DFT results

Task: estimate the r2SCAN meta-GGA result for Ti3Zn2In2 in Cmmm (remark: the magnetic order is undecided).
Answer: maximum local moment m_max 0.72 Bohr magnetons, saturation magnetization 0.00 T, absolute value of the spin polarization at EF 0.00 % and energy gain of the FM state over the most stable alternative spin configuration -3 meV per magnetic atom